| Formula | System | Theory | Bader charge on Ru in the ground state [e] | Bader charge of Ru with the core hole (hole charge included) [e] |
|---|---|---|---|---|
| bare Ru(0001) surface | surface Ru atom (bonded to 9 Ru, and to C of the adsorbate; level with the adsorbate-free surface's top heavy atom; one of 2 alike) beside intact adsorbed C2H2, adsorbate coverage of 0.99 per nm² | r2SCAN on r2SCAN+rVV10 geometries | 0.09 | -0.20 |